First-principles data

| compound | space group | method | result |
|---|---|---|---|
| monoclinic As4 Hf1 Ni3 Pd1 Ti1 Zr1 | Pm | r2SCAN | resistivity times mean free path along worst axis 243 ×10⁻¹⁶ Ω m² |
| Ba2LuO4 | I4/mmm | r2SCAN | resistivity times mean free path along worst axis 44.1 ×10⁻¹⁶ Ω m²; spin polarisation of current -100 % |
| monoclinic Al1 Ba2 Ga1 Zn6 | C2/m | r2SCAN | resistivity times mean free path along worst axis 34.6 ×10⁻¹⁶ Ω m² |
| orthorhombic Cr1 Cs2 Li1 S4 | Fddd | r²SCAN+rVV10 | resistivity times mean free path along worst axis 202 ×10⁻¹⁶ Ω m²; spin polarisation of current 100 % |
| rhombohedral Pt2 Se1 Te2 | R-3m | r²SCAN+rVV10 | resistivity times mean free path along worst axis 55.5 ×10⁻¹⁶ Ω m² |
| La2Sn3 | P-1 | r2SCAN | resistivity times mean free path along worst axis 59.6 ×10⁻¹⁶ Ω m² |
| Ba6RhPdAg2 | P21/c | r2SCAN | resistivity times mean free path along worst axis 53.1 ×10⁻¹⁶ Ω m² |
| monoclinic Au5 La4 Rh2 | P2/m | r2SCAN | resistivity times mean free path along worst axis 37.6 ×10⁻¹⁶ Ω m² |
| Zr3MnAl3Ge2 | P-62m | r2SCAN | resistivity times mean free path along worst axis 49.3 ×10⁻¹⁶ Ω m² |
| tetragonal Ga1 Mg2 Rh1 Sr1 | P4/mmm | r2SCAN | resistivity times mean free path along worst axis 27.2 ×10⁻¹⁶ Ω m²; spin polarisation of current 12 % |
| TiRh4Zn2In | P4/mmm | r2SCAN | resistivity times mean free path along worst axis 24.3 ×10⁻¹⁶ Ω m² |
| Ag3GaAl3 | P63/m | r2SCAN | resistivity times mean free path along worst axis 15.1 ×10⁻¹⁶ Ω m² |